First-principles data

compound & space group & case & method & result \\
\hline
alpha-Sr2CrO4(001) surface & I4/mmm & 18.8 Å film & DFT (PBEsol) & N(E) within ~0.2 eV of E_F 0.395 states/eV per atom; spin polarisation near the Fermi level 91.13 %; largest on-site spin moment 1.499 μB \\
GeSi3C & R-3m & - & mBEEF & N(E) within ~0.2 eV of E_F 0.043 states/eV per atom \\